DFT results

| crystal | symmetry | case | method | remark | principal ⁶⁹Ga hyperfine value (smallest in size) [MHz] | principal ⁶⁹Ga hyperfine value (middle in size) [MHz] | principal ⁶⁹Ga hyperfine value (largest in size) [MHz] |
|---|---|---|---|---|---|---|---|
| wurtzite GaN | P63mc | As on N's site next to F on N's site, charge +1, spin 1/2, about C1 symmetry, nucleus: Ga with 3 N at 1.93 to 1.94 Å and 1 As at 2.31 Å, 3.69 Å from the atom with the most spin | HSE06 | this charge is never the stable one; the isotropic part lacks core polarization | 40.7 | 40.9 | 49.7 |